Relaxed structures from a DFT study of SiH2Cl adsorbed on Si-terminated tetragonal WSi2(112) precovered with 14.5 Si per nm²

They can include metastable forms and reference structures, such as a clean host or a free molecule. Learned potentials proposed many of the starting structures, and made any amorphous part.

A slab (ClH2Si79W24), relaxed in rev-vdW-DF2 with the first 48 atoms held:
106
Lattice="12.8777 0 0 -3.2607 9.6582 0 0 0 27.5" pbc="T T F"
Si 3.079 3.092 6
Si 9.518 3.092 6
Si -0.154 6.311 6
Si 6.285 6.311 6
Si 3.051 9.531 6
Si 9.49 9.531 6
Si 5.51 2.3 6.67
Si 11.949 2.3 6.67
Si 2.276 5.519 6.67
Si 8.715 5.519 6.67
Si -0.957 8.739 6.67
Si 5.482 8.739 6.67
W 1.479 1.485 7.322
W 7.918 1.485 7.322
W 4.685 4.705 7.322
W 11.124 4.705 7.322
W 1.451 7.924 7.322
W 7.89 7.924 7.322
Si 3.887 0.671 7.973
Si 10.326 0.671 7.973
Si 0.654 3.89 7.973
Si 7.093 3.89 7.973
Si 3.86 7.109 7.973
Si 10.299 7.109 7.973
Si 3.085 3.098 8.643
Si 9.524 3.098 8.643
Si -0.148 6.317 8.643
Si 6.29 6.317 8.643
Si 3.057 9.537 8.643
Si 9.496 9.537 8.643
W 5.493 2.283 9.294
W 11.932 2.283 9.294
W 2.26 5.503 9.294
W 8.699 5.503 9.294
W -0.973 8.722 9.294
W 5.465 8.722 9.294
Si 1.462 1.468 9.946
Si 7.901 1.468 9.946
Si 4.668 4.688 9.946
Si 11.107 4.688 9.946
Si 1.435 7.907 9.946
Si 7.874 7.907 9.946
Si 3.893 0.676 10.616
Si 10.332 0.676 10.616
Si 0.66 3.896 10.616
Si 7.099 3.896 10.616
Si 3.866 7.115 10.616
Si 10.304 7.115 10.616
W 9.486 9.535 11.24
W 3.087 3.09 11.33
W 9.515 3.085 11.261
W -0.161 6.324 11.287
W 6.283 6.315 11.334
W 3.041 9.514 11.307
Si 5.507 2.255 11.893
Si 11.922 2.285 11.906
Si 2.263 5.498 11.924
Si 8.712 5.505 11.888
Si -1.028 8.745 11.923
Si 5.468 8.712 11.919
Si 1.441 1.473 12.581
Si 4.693 4.709 12.631
Si 7.947 8.001 12.558
Si 7.925 1.458 12.675
Si 11.101 4.685 12.651
Si 1.43 7.932 12.673
W 10.354 0.703 13.232
W 0.647 3.919 13.213
W 7.136 3.865 13.19
W 3.863 0.697 13.27
W 3.846 7.114 13.316
W 10.308 7.1 13.261
Si 9.558 3.12 13.848
Si -0.222 6.277 13.822
Si 6.339 6.231 13.934
Si 3.003 9.505 13.938
Si 2.968 3.062 13.964
Si -0.516 1.85 14.43
Si 5.444 2.543 14.485
Si 8.708 5.502 14.484
Si -0.976 8.678 14.52
Si 5.371 9.068 14.487
Si 2.009 5.825 14.591
Si 8.789 8.727 14.783
Si 2.682 1.301 15.629
Si -0.538 4.087 15.627
Si 4.799 5.982 15.702
Si 9.663 1.459 15.793
Si 7.764 3.27 15.79
Si 10.82 6.041 15.825
Si 4.887 0.385 16.004
Si 7.197 7.235 16.048
Si 3.84 3.815 16.147
Si 3.495 7.908 16.069
Si 0.425 0.594 16.207
Si 1.588 4.558 16.746
Si -0.601 7.811 16.709
Si 5.685 2.462 16.95
Si 8.635 5.383 16.909
Si 1.549 6.841 16.934
Si 5.555 8.951 16.889
Si 11.666 2.217 17.011
Si -1.308 8.601 18.813
H -2.792 8.612 18.972
Cl 2.65 0.871 19.221
H -0.707 7.718 19.86

A slab (ClH2Si79W24), relaxed in rev-vdW-DF2 with the first 48 atoms held:
106
Lattice="12.8777 0 0 -3.2607 9.6582 0 0 0 27.5" pbc="T T F"
Si 3.079 3.092 6
Si 9.518 3.092 6
Si -0.154 6.311 6
Si 6.285 6.311 6
Si 3.051 9.531 6
Si 9.49 9.531 6
Si 5.51 2.3 6.67
Si 11.949 2.3 6.67
Si 2.276 5.519 6.67
Si 8.715 5.519 6.67
Si -0.957 8.739 6.67
Si 5.482 8.739 6.67
W 1.479 1.485 7.322
W 7.918 1.485 7.322
W 4.685 4.705 7.322
W 11.124 4.705 7.322
W 1.451 7.924 7.322
W 7.89 7.924 7.322
Si 3.887 0.671 7.973
Si 10.326 0.671 7.973
Si 0.654 3.89 7.973
Si 7.093 3.89 7.973
Si 3.86 7.109 7.973
Si 10.299 7.109 7.973
Si 3.085 3.098 8.643
Si 9.524 3.098 8.643
Si -0.148 6.317 8.643
Si 6.29 6.317 8.643
Si 3.057 9.537 8.643
Si 9.496 9.537 8.643
W 5.493 2.283 9.294
W 11.932 2.283 9.294
W 2.26 5.503 9.294
W 8.699 5.503 9.294
W -0.973 8.722 9.294
W 5.465 8.722 9.294
Si 1.462 1.468 9.946
Si 7.901 1.468 9.946
Si 4.668 4.688 9.946
Si 11.107 4.688 9.946
Si 1.435 7.907 9.946
Si 7.874 7.907 9.946
Si 3.893 0.676 10.616
Si 10.332 0.676 10.616
Si 0.66 3.896 10.616
Si 7.099 3.896 10.616
Si 3.866 7.115 10.616
Si 10.304 7.115 10.616
W 3.044 9.526 11.247
W 9.484 9.533 11.238
W 3.082 3.09 11.34
W 9.52 3.081 11.266
W -0.157 6.324 11.267
W 6.293 6.318 11.32
Si 5.493 2.262 11.92
Si 11.925 2.268 11.922
Si 2.278 5.503 11.917
Si 8.718 5.515 11.892
Si -1.027 8.755 11.943
Si 5.452 8.717 11.963
Si 1.462 1.464 12.623
Si 11.115 4.69 12.636
Si 1.466 7.972 12.628
Si 7.941 7.99 12.561
Si 7.909 1.446 12.655
Si 4.687 4.685 12.683
W 3.886 0.705 13.242
W 0.656 3.922 13.192
W 7.147 3.861 13.206
W 3.855 7.144 13.213
W 10.336 7.102 13.234
W 10.34 0.675 13.265
Si 9.564 3.169 13.808
Si -0.19 6.26 13.796
Si 6.292 6.164 13.921
Si 2.961 3.126 14.062
Si -0.47 1.848 14.434
Si 2.782 9.29 14.404
Si 5.718 2.142 14.468
Si 8.678 5.61 14.492
Si -0.715 8.551 14.545
Si 2.107 5.818 14.55
Si 5.216 9.146 14.582
Si 8.83 8.775 14.751
Si 2.81 1.204 15.619
Si 4.687 6.513 15.645
Si 9.832 1.679 15.662
Si -0.359 4.156 15.665
Si 7.837 3.353 15.772
Si 10.838 6.035 15.778
Si 7.303 7.15 16.007
Si 3.889 4.253 16.055
Si 0.539 0.531 16.224
Si 5.635 2.79 16.775
Si 1.668 4.897 16.809
Si 1.148 7.151 16.845
Si 2.703 8.845 16.76
Si 8.715 5.356 16.922
Si -1.089 8.003 16.879
Si 11.825 2.225 16.985
Si 5.175 8.512 16.958
Si 4.441 0.871 17.374
H 1.939 1.335 19.3
Si 3.356 0.888 19.456
H 0.142 9.221 20.136
Cl 4.309 2.27 20.69

A slab (ClH2Si79W24), relaxed in rev-vdW-DF2 with the first 48 atoms held:
106
Lattice="12.8777 0 0 -3.2607 9.6582 0 0 0 27.5" pbc="T T F"
Si 3.079 3.092 6
Si 9.518 3.092 6
Si -0.154 6.311 6
Si 6.285 6.311 6
Si 3.051 9.531 6
Si 9.49 9.531 6
Si 5.51 2.3 6.67
Si 11.949 2.3 6.67
Si 2.276 5.519 6.67
Si 8.715 5.519 6.67
Si -0.957 8.739 6.67
Si 5.482 8.739 6.67
W 1.479 1.485 7.322
W 7.918 1.485 7.322
W 4.685 4.705 7.322
W 11.124 4.705 7.322
W 1.451 7.924 7.322
W 7.89 7.924 7.322
Si 3.887 0.671 7.973
Si 10.326 0.671 7.973
Si 0.654 3.89 7.973
Si 7.093 3.89 7.973
Si 3.86 7.109 7.973
Si 10.299 7.109 7.973
Si 3.085 3.098 8.643
Si 9.524 3.098 8.643
Si -0.148 6.317 8.643
Si 6.29 6.317 8.643
Si 3.057 9.537 8.643
Si 9.496 9.537 8.643
W 5.493 2.283 9.294
W 11.932 2.283 9.294
W 2.26 5.503 9.294
W 8.699 5.503 9.294
W -0.973 8.722 9.294
W 5.465 8.722 9.294
Si 1.462 1.468 9.946
Si 7.901 1.468 9.946
Si 4.668 4.688 9.946
Si 11.107 4.688 9.946
Si 1.435 7.907 9.946
Si 7.874 7.907 9.946
Si 3.893 0.676 10.616
Si 10.332 0.676 10.616
Si 0.66 3.896 10.616
Si 7.099 3.896 10.616
Si 3.866 7.115 10.616
Si 10.304 7.115 10.616
W 9.487 9.535 11.24
W 3.087 3.09 11.33
W 9.515 3.085 11.261
W -0.162 6.324 11.286
W 6.284 6.315 11.334
W 3.041 9.514 11.307
Si 5.507 2.255 11.893
Si 11.922 2.285 11.906
Si 2.263 5.498 11.924
Si 8.713 5.505 11.889
Si -1.028 8.744 11.925
Si 5.468 8.711 11.919
Si 1.44 1.473 12.58
Si 4.694 4.71 12.63
Si 7.948 8 12.559
Si 7.925 1.458 12.675
Si 11.101 4.686 12.651
Si 1.429 7.931 12.674
W 10.355 0.701 13.233
W 0.647 3.921 13.21
W 7.135 3.864 13.189
W 3.864 0.697 13.272
W 3.846 7.114 13.313
W 10.308 7.099 13.264
Si 9.558 3.118 13.848
Si -0.222 6.277 13.822
Si 6.341 6.231 13.935
Si 3.005 9.504 13.936
Si 2.966 3.063 13.965
Si -0.509 1.847 14.427
Si 5.441 2.543 14.484
Si 8.707 5.496 14.486
Si -0.972 8.674 14.525
Si 5.373 9.066 14.488
Si 2.011 5.823 14.587
Si 8.785 8.721 14.786
Si 2.675 1.3 15.622
Si -0.54 4.083 15.625
Si 4.798 5.99 15.701
Si 9.663 1.455 15.795
Si 7.768 3.269 15.79
Si 10.813 6.032 15.829
Si 4.886 0.388 16.001
Si 3.843 3.823 16.142
Si 7.2 7.227 16.057
Si 3.489 7.915 16.069
Si 0.422 0.59 16.207
Si 1.587 4.559 16.741
Si -0.619 7.803 16.715
Si 5.686 2.466 16.95
Si 8.636 5.373 16.914
Si 1.541 6.842 16.926
Si 5.556 8.944 16.89
Si 11.668 2.212 17.011
Si -1.211 8.706 18.81
H 2.295 0.517 18.926
Cl 9.66 8.352 19.261
H -0.42 8 19.865

A slab (ClH2Si79W24), relaxed in rev-vdW-DF2 with the first 48 atoms held:
106
Lattice="12.8777 0 0 -3.2607 9.6582 0 0 0 27.5" pbc="T T F"
Si 3.079 3.092 6
Si 9.518 3.092 6
Si -0.154 6.311 6
Si 6.285 6.311 6
Si 3.051 9.531 6
Si 9.49 9.531 6
Si 5.51 2.3 6.67
Si 11.949 2.3 6.67
Si 2.276 5.519 6.67
Si 8.715 5.519 6.67
Si -0.957 8.739 6.67
Si 5.482 8.739 6.67
W 1.479 1.485 7.322
W 7.918 1.485 7.322
W 4.685 4.705 7.322
W 11.124 4.705 7.322
W 1.451 7.924 7.322
W 7.89 7.924 7.322
Si 3.887 0.671 7.973
Si 10.326 0.671 7.973
Si 0.654 3.89 7.973
Si 7.093 3.89 7.973
Si 3.86 7.109 7.973
Si 10.299 7.109 7.973
Si 3.085 3.098 8.643
Si 9.524 3.098 8.643
Si -0.148 6.317 8.643
Si 6.29 6.317 8.643
Si 3.057 9.537 8.643
Si 9.496 9.537 8.643
W 5.493 2.283 9.294
W 11.932 2.283 9.294
W 2.26 5.503 9.294
W 8.699 5.503 9.294
W -0.973 8.722 9.294
W 5.465 8.722 9.294
Si 1.462 1.468 9.946
Si 7.901 1.468 9.946
Si 4.668 4.688 9.946
Si 11.107 4.688 9.946
Si 1.435 7.907 9.946
Si 7.874 7.907 9.946
Si 3.893 0.676 10.616
Si 10.332 0.676 10.616
Si 0.66 3.896 10.616
Si 7.099 3.896 10.616
Si 3.866 7.115 10.616
Si 10.304 7.115 10.616
W 9.486 9.535 11.239
W 3.086 3.091 11.331
W 9.515 3.085 11.261
W -0.16 6.323 11.287
W 6.282 6.316 11.334
W 3.042 9.515 11.307
Si 5.508 2.257 11.892
Si 11.923 2.282 11.912
Si 2.261 5.496 11.927
Si 8.713 5.505 11.887
Si -1.028 8.746 11.92
Si 5.468 8.712 11.919
Si 1.439 1.472 12.581
Si 4.693 4.711 12.631
Si 11.101 4.683 12.65
Si 7.948 8.001 12.56
Si 7.925 1.46 12.676
Si 1.43 7.932 12.671
W 10.357 0.705 13.233
W 0.647 3.913 13.218
W 7.136 3.867 13.191
W 3.865 0.7 13.266
W 3.844 7.115 13.316
W 10.311 7.101 13.258
Si 9.559 3.123 13.847
Si -0.222 6.272 13.823
Si 6.34 6.233 13.934
Si 3.006 9.506 13.936
Si 2.971 3.067 13.965
Si -0.517 1.834 14.458
Si 5.442 2.545 14.483
Si 8.712 5.504 14.483
Si -0.958 8.671 14.511
Si 5.373 9.068 14.488
Si 2.011 5.819 14.596
Si 8.805 8.74 14.777
Si 2.674 1.298 15.612
Si -0.529 4.093 15.631
Si 4.802 5.987 15.704
Si 9.659 1.462 15.793
Si 7.767 3.279 15.793
Si 10.822 6.045 15.824
Si 4.889 0.392 15.993
Si 7.2 7.245 16.044
Si 3.839 3.823 16.146
Si 3.492 7.91 16.073
Si 0.436 0.566 16.268
Si -0.618 7.822 16.705
Si 1.591 4.572 16.758
Si 5.686 2.466 16.95
Si 8.639 5.393 16.91
Si 1.539 6.853 16.942
Si 5.555 8.954 16.89
Si 11.666 2.221 17.002
Si -1.27 8.77 18.755
H 2.315 0.562 18.898
H -2.699 8.513 19.099
Cl -0.112 7.759 20.184

A slab (ClH2Si79W24), relaxed in rev-vdW-DF2 with the first 48 atoms held:
106
Lattice="12.8777 0 0 -3.2607 9.6582 0 0 0 27.5" pbc="T T F"
Si 3.079 3.092 6
Si 9.518 3.092 6
Si -0.154 6.311 6
Si 6.285 6.311 6
Si 3.051 9.531 6
Si 9.49 9.531 6
Si 5.51 2.3 6.67
Si 11.949 2.3 6.67
Si 2.276 5.519 6.67
Si 8.715 5.519 6.67
Si -0.957 8.739 6.67
Si 5.482 8.739 6.67
W 1.479 1.485 7.322
W 7.918 1.485 7.322
W 4.685 4.705 7.322
W 11.124 4.705 7.322
W 1.451 7.924 7.322
W 7.89 7.924 7.322
Si 3.887 0.671 7.973
Si 10.326 0.671 7.973
Si 0.654 3.89 7.973
Si 7.093 3.89 7.973
Si 3.86 7.109 7.973
Si 10.299 7.109 7.973
Si 3.085 3.098 8.643
Si 9.524 3.098 8.643
Si -0.148 6.317 8.643
Si 6.29 6.317 8.643
Si 3.057 9.537 8.643
Si 9.496 9.537 8.643
W 5.493 2.283 9.294
W 11.932 2.283 9.294
W 2.26 5.503 9.294
W 8.699 5.503 9.294
W -0.973 8.722 9.294
W 5.465 8.722 9.294
Si 1.462 1.468 9.946
Si 7.901 1.468 9.946
Si 4.668 4.688 9.946
Si 11.107 4.688 9.946
Si 1.435 7.907 9.946
Si 7.874 7.907 9.946
Si 3.893 0.676 10.616
Si 10.332 0.676 10.616
Si 0.66 3.896 10.616
Si 7.099 3.896 10.616
Si 3.866 7.115 10.616
Si 10.304 7.115 10.616
W 9.486 9.535 11.239
W 3.086 3.091 11.33
W 9.515 3.085 11.261
W -0.16 6.323 11.287
W 6.282 6.316 11.334
W 3.042 9.515 11.307
Si 5.508 2.257 11.892
Si 11.923 2.282 11.912
Si 2.261 5.496 11.927
Si 8.713 5.505 11.887
Si -1.028 8.746 11.92
Si 5.468 8.712 11.919
Si 1.439 1.472 12.581
Si 4.693 4.711 12.631
Si 11.101 4.683 12.65
Si 7.948 8.001 12.56
Si 7.925 1.46 12.676
Si 1.43 7.932 12.671
W 10.357 0.705 13.233
W 0.647 3.913 13.217
W 7.137 3.867 13.191
W 3.865 0.7 13.266
W 3.844 7.115 13.317
W 10.31 7.101 13.257
Si 9.559 3.123 13.847
Si -0.222 6.272 13.823
Si 6.34 6.233 13.935
Si 3.005 9.506 13.936
Si 2.972 3.067 13.965
Si -0.517 1.834 14.459
Si 5.442 2.545 14.483
Si 8.712 5.505 14.484
Si -0.959 8.671 14.511
Si 5.372 9.069 14.488
Si 2.011 5.819 14.597
Si 8.805 8.74 14.778
Si 2.673 1.299 15.612
Si -0.529 4.093 15.631
Si 4.802 5.987 15.705
Si 9.659 1.462 15.792
Si 7.767 3.279 15.793
Si 10.822 6.045 15.824
Si 4.888 0.392 15.993
Si 7.201 7.245 16.044
Si 3.838 3.822 16.147
Si 3.492 7.91 16.073
Si 0.436 0.566 16.269
Si -0.618 7.822 16.704
Si 1.59 4.573 16.758
Si 5.685 2.466 16.949
Si 8.64 5.393 16.911
Si 1.538 6.853 16.943
Si 5.555 8.954 16.89
Si 11.666 2.221 17.001
Si -1.273 8.769 18.753
H 2.313 0.561 18.899
H -2.703 8.513 19.093
Cl -0.119 7.754 20.182
